Simulation summary

Q³ α-cristobalite SiO2(101) surface (4.9 SiOH nm⁻²), band of the C-C stretch of CH bonded to two C and Hf (the lower in wavenumber of 2 such; 2 modes per cell) at the reacting site after the step O-H* + HfCp2Me2 → O-Hf(C5H5)2Me* + CH4, cell covering 1.6 square nanometres
functional: GGA-PBEsol
remark: the product may have lower forms
bond length averaged over the stretching bonds: 1.418 Å